{"compound": "Au6Zn5Al", "space_group": "No. 12", "method": "r2SCAN meta-GGA", "ρλ figure of merit along the worst transport axis [×10⁻¹⁶ Ω m²]": 10.8}
{"compound": "BaMgMnS3", "space_group": "No. 63", "method": "HSE06 hybrid DFT", "computed minimum vertical gap between the valence and conduction bands [eV]": 2.92}
{"compound": "CsGdPo2", "space_group": "R-3m", "method": "r2SCAN+rVV10 shifted to the HSE06 gap", "long-wavelength index of refraction": 2.65, "ion-clamped dielectric constant": 7.03, "index of refraction at 589 nm": 3.21, "optical birefringence (λ → ∞)": 0.165, "birefringence (λ = 589 nm)": 0.451, "optical absorption edge at 1 μm⁻¹ (direct transitions only) [eV]": 1.95}
{"compound": "SrEuAuSb", "space_group": "No. 216", "method": "r2SCAN+rVV10", "minimum Eu–Au interatomic distance [angstrom]": 3.35, "minimum Sr–Au interatomic distance [angstrom]": 3.35, "minimum Sr–Sb interatomic distance [angstrom]": 3.35}
{"compound": "Ba2As2TeO9", "space_group": "No. 2", "method": "r2SCAN + spin-orbit coupling", "spin splitting ΔE_VB [meV]": 0.00, "valence-band spin-splitting coefficient α [eV Å]": 0.00, "conduction-band spin splitting [meV]": 0.00, "CB spin-splitting coefficient α [eV Å]": 0.00}
{"compound": "Ca2NiPoO6", "space_group": "No. 14", "method": "r2SCAN+U shifted to the HSE06 gap", "long-wavelength index of refraction": 2.22, "ion-clamped dielectric constant": 4.93, "index of refraction at 589 nm": 2.42, "optical birefringence (λ → ∞)": 0.023, "birefringence (λ = 589 nm)": 0.028, "optical absorption edge at 1 μm⁻¹ (direct transitions only) [eV]": 2.48}
{"compound": "Ba2MgTe3O12", "space_group": "No. 166", "method": "r2SCAN meta-GGA", "electron effective mass in the ab plane [mₑ]": 0.44, "electron effective mass along c [mₑ]": 0.37}
{"compound": "Pt4Cu2Ga", "space_group": "P1", "method": "r2SCAN meta-GGA", "average volume per atom [Å³/atom]": 14.2}
{"compound": "LaNi8P2", "space_group": "No. 12", "method": "r2SCAN meta-GGA", "average atomic basin volume of lanthanum from Bader analysis [Å3]": 18.8, "average atomic basin volume of nickel from Bader analysis [Å3]": 11.5, "average atomic basin volume of phosphorus from Bader analysis [Å3]": 13.4}
{"compound": "BaPd2Au3", "space_group": "No. 191", "method": "r2SCAN meta-GGA", "bulk modulus K [GPa]": 106}
{"compound": "KLiInAs2", "space_group": "No. 12", "method": "r2SCAN+rVV10", "average QTAIM charge of K [e]": 0.77, "average QTAIM charge of Li [e]": 0.87, "average QTAIM charge of In [e]": 0.63, "average QTAIM charge of As [e]": -1.13}
{"compound": "K3BiZn2O6", "space_group": "No. 12", "method": "r2SCAN meta-GGA", "electron DOS mass m_de [mₑ]": 0.46, "effective density of states at the conduction band edge at 300 K [per cm³]": 7.8e+18, "energy separation to the next conduction band [eV]": 3.45, "effective mass (holes) [mₑ]": 2.8, "effective hole mass for density of states calculations [mₑ]": 5.2, "300 K effective density of valence-band states N_V [per cm³]": 3e+20}
{"compound": "Y3MgNi8", "space_group": "No. 160", "method": "r2SCAN meta-GGA", "Y 4d projected DOS at the Fermi level (states/eV per Y atom)": 0.28, "Ni 3d projected DOS at the Fermi level (states/eV per Ni atom)": 0.63}
{"compound": "Ni12Pt3Al", "space_group": "No. 123", "method": "r2SCAN meta-GGA", "per-atom electron population of the occupied Ni(3d) states": 8.8, "occupied Ni 3d band center relative to the Fermi level [eV]": -2.18, "per-atom electron population of the occupied Pt(5d) states": 9.1, "occupied Pt 5d band center relative to the Fermi level [eV]": -4.01, "per-atom electron population of the occupied Al(3p) states": 2.6, "occupied Al 3p band center relative to the Fermi level [eV]": -4.33}
{"compound": "Li2MgCdAs2", "space_group": "P-4m2", "method": "r2SCAN meta-GGA", "electron DOS mass m_de [mₑ]": 0.14, "effective density of states at the conduction band edge at 300 K [per cm³]": 1.2e+18, "energy separation to the next conduction band [eV]": 0.42, "effective mass (holes) [mₑ]": 0.47, "effective hole mass for density of states calculations [mₑ]": 1.1, "300 K effective density of valence-band states N_V [per cm³]": 2.9e+19}
{"compound": "rhombohedral BS", "method": "r2SCAN+rVV10", "modulus of the sulfur nuclear quadrupole coupling e²Qq/h [MHz]": 19.4, "highest-frequency S NQR line [MHz]": 9.72}
{"compound": "FrAu3Se2", "space_group": "No. 164", "method": "r2SCAN+rVV10", "energy separation ΔE to the next valence band [eV]": 0.00}
{"compound": "KAg2UCl8", "space_group": "No. 2", "method": "HSE06 hybrid DFT", "computed band-gap energy [eV]": 1.60}
{"compound": "InGaSnF6", "space_group": "P3m1", "method": "r2SCAN+rVV10", "electron effective mass m* [mₑ]": 0.70}
{"compound": "AcSc(BO3)2", "space_group": "No. 148", "method": "r2SCAN meta-GGA", "distance to the convex hull [meV per atom]": 9, "E_coh per atom [eV/atom]": 7.01, "mass density [g cm⁻³]": 5.27, "formation energy E_f calculated with spin–orbit coupling (SOC) [eV/atom]": -3.310}
{"compound": "Ba2Zn6In", "space_group": "No. 164", "method": "r2SCAN meta-GGA", "per-atom electron population of the occupied In(5p) states": 3.5, "occupied In 5p band center relative to the Fermi level [eV]": -1.83}
{"compound": "HfPd6Bi", "space_group": "P4/mmm", "method": "r2SCAN meta-GGA", "imaginary part of the interband dielectric function at 0.5 eV": 32, "imaginary part of the interband dielectric function at 0.75 eV": 32, "imaginary part of the interband dielectric function at 1 eV": 34, "imaginary part of the interband dielectric function at 1.25 eV": 33, "imaginary part of the interband dielectric function at 1.5 eV": 34, "imaginary part of the interband dielectric function at 2 eV": 25}
{"compound": "WFe6Al5", "space_group": "No. 65", "method": "r2SCAN + spin-orbit coupling", "MCA constant [MJ/m³]": 0.77, "magnetic anisotropy energy (MAE) [meV per magnetic atom]": 0.12}
{"compound": "C2H18F6N8O2Si", "space_group": "No. 2", "method": "r2SCAN+rVV10", "distance to the convex hull [meV per atom]": 88, "E_coh per atom [eV/atom]": 4.02, "mass density [g cm⁻³]": 1.79}